We ran rev-vdW-DF2 on solid Al2(C6H14NO)2(Me)4 (C6H14NO has SMILES CC(C)N([O-])C(C)C) (molecular crystal, space group P$\bar{1}$, Z = 1 in the primitive cell) and found that its average length of the Al–O bonds is 1.885 Å, its average length of the Al–C bonds is 1.972 Å, its smallest intermolecular H–H separation is 2.22 Å, its shortest C···H contact between neighbouring molecules is 2.92 Å and its smallest intermolecular C–C separation is 3.49 Å.